Computed values

r2SCAN gives a (210) slab of Ca6HfO8 (#225) (outermost layer O, subsurface Ca4O2, from the bulk band edges) an electron affinity of 0.0 eV. HSE06 gives a (11-1) slab of Ag2ZnMnO4 (#10) (outermost layer O, subsurface O and Ag2ZnMn, from the bulk band edges) an electron affinity of 4.3 eV. r2SCAN gives a (110) slab of Sm2(CN2)3 (#12) (outermost layer CN2, subsurface Sm, from the bulk band edges) (remark: 4f levels left out) an electron affinity of 3.0 eV. r2SCAN predicts that a (11-22) slab of Sc2(HPO3)3 (#176) (outermost layer H (out of H2O2), subsurface O, O (out of PO), HO (out of HPO), Sc2PO, O, P (out of HPO), P (out of PO), HO2 (out of H2O2) and 2 O, from the bulk band edges) has an electron affinity of 2.0 eV. HSE06 predicts that a (110) slab of EuAl3(BO3)4 (#5) (outermost layer O, subsurface O and Al, from the bulk band edges) has an electron affinity of 5.8 eV. HSE06 gives a (001) slab of RbCrI3 (#15) (outermost layer I, subsurface Cr, from the bulk band edges) an electron affinity of 4.2 eV. r2SCAN predicts that a (010) slab of La(CN2)F (#63) (outermost layer F, subsurface La, 2 N and 2 C, from the bulk band edges) has an electron affinity of 3.1 eV. HSE06 gives a (021) slab of SrNiRuO6 (#5) (outermost layer O, subsurface 2 O, from the bulk band edges) an electron affinity of 6.3 eV. HSE06 gives a (001) slab of W11MoO36 (#47) (outermost layer half a plane of O, subsurface O, W2O2, O, 2 O, WO, 2 O, O, W2O2, O, 2 O, WO, 2 O, O, W2O2, O, 2 O and WO, from the bulk band edges) an electron affinity of 6.8 eV. r²SCAN+rVV10 gives a (010) slab of inverse perovskite Ba3SiO (outermost layer half a plane of Ba, subsurface O, from the bulk band edges) an electron affinity of 1.4 eV. r2SCAN gives a (010) slab of La2MgZnS5 (#36) (outermost layer S, subsurface S, from the bulk band edges) an electron affinity of 4.6 eV. r²SCAN+U predicts that a (001) slab of mawbyite (PbFe2(AsO4)2(OH)2) (outermost layer half a plane of PbO2, subsurface As, from the bulk band edges) has an electron affinity of 4.7 eV. r²SCAN+rVV10 gives a (100) slab of PdPS (#60) (outermost layer S, subsurface Pd, from the bulk band edges) an electron affinity of 4.8 eV. r²SCAN+rVV10 gives a (111) slab of PbSe2 (#12) (outermost layer Se, subsurface Se and Pb, from the bulk band edges) an electron affinity of 4.3 eV. HSE06 predicts that a (110) slab of AgAlTeSe (#24) (outermost layer Se, subsurface AgAl, from the bulk band edges) has an electron affinity of 4.0 eV. HSE06 predicts that a (20-1) slab of BaBiBS4 (#12) (outermost layer Ba, subsurface S, from the bulk band edges) has an electron affinity of 2.7 eV.